Calculations on calomel (mercury(I) chloride) with the Wannier-Mott model (on r2SCAN's masses and permittivity) yield a Wannier-Mott exciton radius of 2.7 Å and an excitonic binding energy E_B from the Mott–Wannier model of 0.568 eV.
Calculations on Ca2Pd2Zn (Immm, #71) with DFT (r2SCAN) yield a magnetization M of 0.00 μB per atom.
Calculations on vacancy-ordered double perovskite cesium hafnium bromide (Fm-3m, #225) with DFT (r2SCAN) yield an ε_∞ (r2SCAN) of 3.14.
With r2SCAN+rVV10, we obtain for CsBr2Cl (Pmn21) a magnetization M of 0.00 μB per atom.
With DFT (r2SCAN), we obtain for K2ThMo3O12 (C2/c, #15) (window: 120 400) (remark: with a line 82% as strong at 340 cm⁻¹) a dominant Raman peak position (120–400 cm⁻¹ window) of 316 cm^-1.
With Boltzmann equation in r2SCAN, we obtain for LuAl(BO3)2 (R-3, #148) (temperature: 300, grain: 20) a r2SCAN BTE lattice thermal conductivity at room temperature, averaged over x, y and z of 12.86 W m⁻¹ K⁻¹, a 300 K lattice thermal conductivity (LTC) in the lowest-κ direction from r2SCAN Boltzmann transport calculations of 11.63 W m⁻¹ K⁻¹, a max-to-min anisotropy ratio of the phonon thermal conductivity at room temperature from r²SCAN BTE calculations of 1.16, an average phonon linewidth-to-frequency ratio at room temperature from the Boltzmann transport equation with r2SCAN of 1.2 %, a coherence fraction κ_C/(κ_P + κ_C) at room temperature from r2SCAN BTE calculations of 3 % and a phonon thermal conductivity for 20 nm grains at room temperature calculated with r2SCAN of 4.6 W m⁻¹ K⁻¹.
With r2SCAN+rVV10, we obtain for KSbTe (P4/nmm, #129) an E_form of -0.46 eV per atom.
Calculations on ZrCl4 (zirconium tetrachloride) (I41/amd, #141) with r2SCAN+rVV10 (remark: without LO-TO splitting) yield a highest phonon wavenumber at q = 0 (without LO–TO splitting) of 354 cm^-1.
With DFT (r2SCAN), we obtain for Ba3CuAg (P-6m2, #187) a mass density of 4.31 g/cm3, a cohesive energy of 2.67 eV per atom and a density of states at the Fermi energy of 0.77 per eV per atom.
Calculations on TlC2O2 (C2/m, #12) with hybrid DFT (HSE06) yield a calculated minimum direct energy gap of 2.83 eV.
With hybrid DFT (HSE06), we obtain for Cs2PbSnF6 (R3, #146) a calculated VBM–CBM gap of 4.61 eV.
With DFT (r2SCAN), we obtain for Mg2PtSi (P63/mmc, #194) an avg. imaginary dielectric constant from band-to-band transitions (800–2500 nm) of 8.4, a volume-normalized absorption cross-section of a small spherical particle in water, averaged over λ = 700–1350 nm of 6.2 μm² per μm³ and a volume-normalized absorption cross-section of a small spherical particle in water, averaged over λ = 400–700 nm of 13.8 μm² per μm³.